DFT results

Compound, Case, Theory, Remark, Unpaired electrons (charge +1), Unpaired electrons (charge 0), Unpaired electrons (charge -1), "Local moment on the As atom (charge 0, in its PAW sphere) [μB]"
rhombohedral InSe, As interstitial defect (As_i), r²SCAN+rVV10, the spin is unsure; a lower state may be missing, 0.0, 1, 0.0, 0.33